We ran r2SCAN meta-GGA on substitutional Ti in cubic diamond (carbon) (q = -1, spin S = 1/2) (remark: rough, as its electronic state depends on the k-points) and found that its Ti self-force constant along the softest principal axis is 31.8 eV/Å², its intermediate principal value of the onsite force-constant tensor Φii of the titanium atom is 32.5 eV/Å² and its on-site force constant of Ti along the stiffest direction is 38.8 eV/Å².